Simulation summary

bare monoclinic HfO2(-111), N atom (bonded to 2 C and Hf) of intact adsorbed HfCp(NMe2)3, coverage 0.76 per nm² by r2SCAN on r2SCAN+rVV10 geometries -> Bader effective charge of nitrogen in the ground state -1.27 e, Bader charge on core-ionised N, counting the hole's positive charge -1.19 e, adsorbate's uptake of Bader electrons in response to core ionisation (overstates the charge transfer) 0.18
homogeneous gas reaction in which Pt(CH3)2(CO) oxidatively adds H2 to afford PtH2(CH3)2(CO) by r2SCAN-D4//ωB97X-D3(BJ) (remark: the same calculation in ωB97M-V missed its lab check on activation energies; strong spin-orbit coupling is left out) -> enthalpy of the transition state at 298 K relative to the separated reactants for step 2 of 2 on the triplet pathway 168.3 kJ/mol
pristine NiSi(010) in the Pnma setting with b as the smallest lattice parameter, surface Si atom (bonded to H, 4 Ni and Si; 0.1 Å above the adsorbate-free surface's top heavy atom) beside reacted trisilylamine (split into H7NSi3 (on Ni and Si), H (on Si) and H (on Ni)), surface coverage 0.89 nm⁻² by r2SCAN ΔSCF on r2SCAN+rVV10 geometries (remark: its lab check passed, but had no case like this; the thin slab distorts; the surface is metastable, as it has a lower form; other products may be lower) -> Si 2p3/2 XPS peak position on a Fermi-referenced binding-energy scale calibrated with one measured line 99.21 eV, Si 2p3/2 binding energy shift relative to the substrate peak -0.36 eV, initial-state contribution to the Si 2p3/2 core-level shift relative to the substrate peak -0.46 eV, Si 2p3/2 core-level shift from the substrate line (final-state part only) 0.10 eV
amorphous In-Ga-Zn oxide (In:Ga:Zn = 2:1:1), O atom (bonded to 3 Ga at 1.86 to 1.97 Å), defect-free, quenched sample 2 by r2SCAN with semicore states (remark: such values missed their lab check; a learned potential made the glass) -> ¹⁷O quadrupolar coupling constant C_Q 4.91 MHz
a-InGaO (In:Ga = 1:2), In atom (bonded to 5 O; 3.16 Å from the defect) at an O vacancy holding one H (charge +1; as H on metal; the missing O was bonded to 1 In and 2 Ga; nearest metals Ga at 1.9 Å, Ga at 2.0 Å, In at 2.3 Å, In at 3.3 Å and Ga at 3.5 Å) by r2SCAN (remark: such values missed their lab check, which had only other elements; a learned potential made the glass) -> ¹¹⁵In quadrupolar coupling constant C_Q -200 MHz, η (EFG) 0.52
O-vacancy defect in an a-Ga-Zn-O film composition of Ga:Zn = 5:1 (atomic), 174-atom model no. 2 by DD-PBE0 + transition-state theory with r2SCAN prefactors (remark: a learned potential made the glass; not checked against measurements) -> base-10 logarithm of the defect diffusivity in cm²/s at 100 °C, Fermi energy at the conduction band edge, with trapping at charge 0 -45.9, base-10 logarithm of the defect diffusivity in cm²/s at 200 °C, Fermi energy at the conduction band edge, with trapping at charge 0 -36.2, base-10 logarithm of the defect diffusivity in cm²/s at 300 °C, Fermi energy at the conduction band edge, with trapping at charge 0 -29.9, base-10 logarithm of the defect diffusivity in cm²/s at 400 °C, Fermi energy at the conduction band edge, with trapping at charge 0 -25.4
low-density a-InGaZnO4 (ρ = 5.24 g/cm³), O atom (bonded to 1 In, 1 Ga and 1 Zn; 3.89 Å from the defect) at interstitial H (charge +1; as a hydroxyl; nearest metals Zn at 2.5 Å, Zn at 2.6 Å, Zn at 2.6 Å, In at 2.7 Å and In at 3.2 Å) by r2SCAN (remark: such values missed their lab check; a learned potential made the glass; includes a lasting rearrangement of the glass) -> ¹⁷O quadrupolar coupling constant C_Q 5.59 MHz, η (EFG) 0.41
hydroxylated α-quartz SiO2(0001) (9.7 geminal silanols/nm²), etch step (*O)2SiF2 + FNO(g) → (*O)SiF3 + *ONO (FNO breaking the Si-O back bond), 1.44 nm² supercell by HSE06-D3(BJ)//r2SCAN+rVV10 with a ωB97M-V cluster correction (remark: r2SCAN+rVV10 missed its lab check on barriers; a lower path may exist) -> barrier height ΔE‡ above the adsorbed pre-reaction complex 1.11 eV, ΔE‡ measured from the separated reactants 0.79 eV, reverse barrier height 0.23 eV